Calculated properties

crystal; case; method; remark; initial-state contribution to the O 1s binding energy shift from the average over O atoms in the defect-free film [eV]; O 1s binding energy shift without final-state effects, relative to the same atom in the absence of the defect [eV]
InGaZnO4 (amorphous, low density, 5.24 g/cm³); "O atom (bonded to 1 In and 2 Ga; 2.54 Å from the defect) at an O vacancy (charge +2; the missing O was bonded to 2 Ga and 1 Zn; nearest metals Zn at 2.8 Å, Ga at 3.0 Å, Ga at 3.1 Å, Ga at 3.1 Å and Zn at 3.1 Å)"; DFT-r2SCAN; "not checked against measurements; a learned potential made the glass; includes a lasting rearrangement of the glass; without the cell's charged background, about 0.2 eV higher per unit of positive charge; with the core hole its sign may differ"; 0.44; 0.11